| Compound | Space group | System | Method | Remark | Result |
|---|---|---|---|---|---|
| SiHCl2* on CH2CHCH2-precovered Ni-terminated δ-Ni2Si(100) (cell axes ordered b < a < c, 2.9 CH2CHCH2 per nm²) | - | cell cross-section 1.05 nm^2 | rev-vdW-DF2 | this method missed its lab check on clean surfaces | ΔE_f (vs. HCl(g), SiH4(g), H2(g)) -2.67 eV; change in adsorption energy relative to the clean surface (positive = weaker binding) 0.71 eV |
| layered hexagonal GaN co-doped with 16.7 cat% Be and 16.7 cat% Ge, held flat | - | cell and ions relaxed to zero stress, single Ga32Be8Ge8N48 SQS cell | r2SCAN+rVV10 | - | effective number of nearest neighbors of Ga 3.4; d_mean(Ga), bond length 1.913 Å; effective number of nearest neighbors of Be 2.9; d_mean(Be), bond length 1.724 Å; effective number of nearest neighbors of Ge 3.6; d_mean(Ge), bond length 1.870 Å |
| α-Ga2O3 | #167 | Na_Ga defect | DD-RSH-CAM | the host's gap may be too wide | triple donor level (+3/+2) above E_v 1.40 eV; triple donor level (+3/+2) below E_c 4.49 eV |
| Si0.5Ge0.5(100)-(2×1):Cl (one Cl per dimer atom) | - | etch step (*Si)GeCl3 → *SiCl + GeCl2(g) (GeCl2 leaving; once the site has reacted with 2 Cl2), at the Ge that starts bonded to Cl at 2.18, Cl at 2.18, Cl at 2.20, Cl at 2.77 and Si at 2.53 Å, whose 2.18 Å bond breaks, whose 2.53 Å bond breaks, 1.22 nm² cell | transition-state theory on RPBE//r2SCAN+rVV10 | r2SCAN+rVV10 missed its lab check on barriers; a lower path may exist; includes the strain of a crowded layer; one random arrangement of the alloy | log₁₀[k(25 °C)/s⁻¹] for the barrier-crossing step 8.1; log₁₀[k(250 °C)/s⁻¹] for the barrier-crossing step 10.2; log₁₀[k(600 °C)/s⁻¹] for the barrier-crossing step 11.3 |
| oxygen vacancy with incorporated nitrogen near the interface between amorphous HfO2 and the amorphous InGa3Zn2O8 beneath it | - | at a depth of 2.5 Å in amorphous InGa3Zn2O8 from interface 1 | HISS | one site in one model; shallow levels aren't counted; includes a wider rearrangement of the stack; a more oxidized form may be more stable; its depth differs with its charge | stable charge state at the VBM of amorphous InGa3Zn2O8 5 e |
| hexagonal tantalum aluminum carbide Ta2AlC | #194 | K_Al defect | r2SCAN | - | atomic magnetic moment of potassium 0 μB; relaxation volume 12.2 Å3; d_min(K-Ta) 2.94 Å; d_min(K-Al) 3.12 Å |
| non-crystalline In–Ga–Zn oxide with [In]:[Ga]:[Zn] = 3:2:1 | - | In atom (bonded to 5 O; to 6 O without the defect; 2.39 Å from the defect) at an O vacancy with one H 2.3 Å away (charge -1; as H on metal; the missing O was bonded to 2 In and 2 Ga; the metals nearest to the vacant site are In at 1.8 Å, Ga at 2.2 Å, In at 2.4 Å, Ga at 2.4 Å and In at 2.8 Å) | r2SCAN | such values missed their lab check, which had only other elements; a learned potential made the glass; metals trap two of the electrons, and in HSE06 such forms are almost never as stable as charge +1 | ¹¹⁵In quadrupolar coupling constant C_Q 155 MHz; EFG asymmetry parameter η 0.34 |
| NbAs | I41md | free-standing 4.12 nm thick (001) film, 28 atomic layers, unlike faces with the top one Nb-terminated, 300 K, current along the less conductive in-plane <100> axis | PBEsol on rescaled r2SCAN geometries | not checked against measurements | G_ball/W (ΔE_F = -0.2 eV) 16.3 G₀/nm; G_ball/W (ΔE_F = -0.1 eV) 13.8 G₀/nm; G_ball/W (ΔE_F = +0.1 eV) 7.54 G₀/nm; G_ball/W (ΔE_F = +0.2 eV) 8.62 G₀/nm |